Crystal, Symmetry, Case, Method, Remark, Result
NbP, "I4_1md, no. 109", "freestanding 0.66 nm thick membrane with (112) surface orientation, made, 6-atomic-layer slab, asymmetric termination, ordered O adsorption on the Nb-terminated top side at a coverage of 3.4 × 10¹⁴ atoms/cm²", r2SCAN, -, Fermi-level DOS normalized per conductor atom 0.537 states/(eV atom)
"the aqueous conversion of [In(CH2N5)2(OH)(H2O)3] (distorted octahedral, singlet, ligand bound by 2 ring N) to [In(CH2N5)(CH3N5)(OH)2(H2O)2] (octahedral, singlet, ligand bound by 2 ring N, protonated at ring N)", -, "balanced by liquid water; ligand, in any protonation state: 5-aminotetrazolate", r2SCAN-D4/SMD//B3LYP-D4 with no outer waters, not checked against measurements, standard Gibbs free energy change at 25 °C -6.6 kJ/mol
hydrogen interstitial (H_i) in a-In-Ga-Mg-O with In:Ga:Mg = 1:1:1, -, "154-atom supercell, sample 1, EF at the CBM, referenced to ½H2", DD-PBE0, "a learned potential made the glass; the activation energy is too high, to judge by measurements on In-Ga-Zn oxides; corrected for the glass's own relaxation", "formation plus migration energy for long-range diffusion, from the lowest-energy site, charge state +1 1.14 eV"
cubic Y2O3, Ia-3, "Ge on Y's site next to a vacancy of O, charge -2, spin 1/2, on the Y site with 6 O at a mean 2.28 Å, about C1 symmetry, nucleus: Ge with 1 O at 1.93 Å and 1 Y at 2.94 Å, part of the defect and with the most spin", HSE06, the isotropic part lacks core polarization, germanium-73 hyperfine tensor eigenvalue closest to zero -58.7 MHz; ⁷³Ge hyperfine principal value A2 (ordered by magnitude) -62.2 MHz; ⁷³Ge principal hyperfine coupling constant (largest in magnitude) -150 MHz
reaction AlH3(N(CH3)3)* → AlH3* + N(CH3)3* on Mo(110) precovered with 2.3 acac per nm², -, "1.75 nm² cell, acac: acetylacetonate", harmonic transition-state theory on r2SCAN+rVV10//rev-vdW-DF2, "the same calculation in rev-vdW-DF2 missed its lab check on clean surfaces' barriers; the layer has a lower arrangement that the search missed; only an estimate, as no saddle converged; may be too fast, as any rise to the separated fragments isn't counted", decadic logarithm of the reactive sticking coefficient at 300 °C in the absence of blocking by the layer 0.0
substitutional N on an O site with added H near the amorphous HfO2/amorphous In3GaZn2O8 interface, -, at a depth of 2.6 Å in amorphous In3GaZn2O8 from interface 1, HSE06, one site in one model; one charge is only metastable; the glass itself may hold the carrier; the passivant doesn't stay bonded at the defect; includes a wider rearrangement of the stack; this method missed its lab check, (+2/+1) charge transition level above the VBM of amorphous In3GaZn2O8 2.42 eV
"GaN(0001) with every top Ga atom capped, three in four by OH and one in four by H2O", -, "reaction O-H* + SiH3(NiPr2) → O-SiH3* + HNiPr2 (first ligand exchange), periodic surface cell, 1.05 nm²", transition-state theory on r2SCAN+rVV10, this method missed its lab check on barriers; other bonds change too; the polar slab has an unscreened field, "log₁₀ of the first-order rate constant for crossing the barrier from an intermediate, in s⁻¹, at 100 °C 8.9; log₁₀ of the first-order rate constant for crossing the barrier from an intermediate, in s⁻¹, at 200 °C 9.7; log₁₀ of the first-order rate constant for crossing the barrier from an intermediate, in s⁻¹, at 300 °C 10.2; log₁₀ of the first-order rate constant for crossing the barrier from an intermediate, in s⁻¹, at 400 °C 10.5"
amorphous InZnO_x (In/Zn = 2/1), -, "In atom (bonded to 6 O; 3.37 Å from the defect) at an O vacancy (charge +2; the missing O was bonded to 3 In; nearest metals In at 2.0 Å, In at 2.0 Å, In at 2.2 Å, In at 3.4 Å and In at 3.4 Å)", LAK on r2SCAN geometries, "such values missed their lab check, which had only other elements; a learned potential made the glass", ¹¹⁵In C_Q 243 MHz
C, "Fd-3m, no. 227", "substitutional chlorine dopant, net spin moment: 2 μB for charge +1, 3 μB for charge 0", DD-r2SCAN, the spin is unsure; such values missed their lab check, "Franck–Condon relaxation energy in charge state +1 after a vertical transition from charge state 0 0.77 eV; dimensionless Huang–Rhys coupling constant S for the defect relaxing in charge state +1 from its charge 0 geometry 12; 1D effective phonon energy ħΩ, charge +1, +1/0 CCD 64 meV; Franck–Condon relaxation energy in charge state 0 after a vertical transition from charge state +1 0.84 eV; dimensionless Huang–Rhys coupling constant S for the defect relaxing in charge state 0 from its charge +1 geometry 13; 1D effective phonon energy ħΩ, charge 0, +1/0 CCD 66 meV"
a Si dangling bond (backed by two N and one O) with added S near the interface of SiO2 on Si3N4, -, 0.7 Å into the amorphous Si3N4 from interface 2, HSE06, one site in one model; a lower structure may be missing; this method missed its lab check, (0/-1) charge transition level above the VBM of amorphous Si3N4 1.81 eV
OH-terminated α-Al2O3(0001) with 15.3 bridging OH nm⁻², -, "band of the O-H stretch of weakly hydrogen-bonded OH bonded to two Al (one mode per cell) at the reacting site after the step O-H* + SiPh(OMe)3 → O-SiPh(OMe)2* + MeOH, supercell cross-section 1.4 nm²", PBEsol, such values missed their lab check in r2SCAN+rVV10; the product may have lower forms, band position (harmonic approximation) 3651 cm⁻¹
InP, -, "silicon–hydrogen complex (Si_In–H_i), lowest-energy structure taken separately for each charge", DD-r2SCAN, the pair may not be bound, "ΔV_rel (q = +2, EF = EV) 0.2 Å^3; defect relaxation volume in charge state +2 at EF = E_CBM 28.3 Å^3; lowest (most negative or least positive) strain derivative of the formation energy among defect orientations, (001) biaxial tension, charge state +2, Fermi level at the valence band maximum -28 meV/%; largest (most positive) strain derivative of the formation energy among defect orientations, (001) biaxial tension, charge state +2, Fermi level at the valence band maximum 13 meV/%; lowest slope of formation energy vs. tensile strain among defect orientations, uniaxial stress along [110], charge +2, Fermi level at the valence band maximum -38 meV/%; formation energy change per unit tensile strain under [110] uniaxial stress, highest value over orientations, q = +2, EF at the valence band maximum 10 meV/%"